Calculated properties

We ran r²SCAN+rVV10 on ScBeCH in P-6m2 and found that its formation energy is -0.56 eV per atom.
We ran r²SCAN+rVV10 on RhAsTe in Pbca and found that its formation energy is -0.58 eV per atom.
When LiMgF$_3$ in Pnma is calculated with r2SCAN, the formation energy is -3.53 eV per atom.
We ran r2SCAN on MnNiBeGa in F-43m and found that its formation energy is -0.22 eV per atom.
We ran PBE on LuOI in P4/nmm and found that its formation energy is -2.62 eV per atom.
We ran r2SCAN on La$_2$YCu$_3$O$_8$ in P4/mmm and found that its formation energy is -2.33 eV per atom.
We ran r2SCAN on K$_2$AuAs in C2/c and found that its formation energy is -0.59 eV per atom.
We ran r²SCAN+rVV10 on BaTb2NiO5 in Immm and found that its formation energy is -3.14 eV per atom.
We ran PBE on ScTiPt$_2$ in Fm-3m and found that its formation energy is -0.97 eV per atom.
We ran r2SCAN on Lu$_3$InC in Pm-3m and found that its formation energy is -0.71 eV per atom.
When KTa(AsO4)2 in P-3m1 is calculated with r2SCAN, the formation energy is -1.97 eV per atom.
We ran HSE06+D3 on As$_2$O$_3$ in R3m and found that its formation energy is -1.11 eV per atom. Measurements on As2O3 (phase not stated) find a formation enthalpy of -155 kcal/mol (298 K).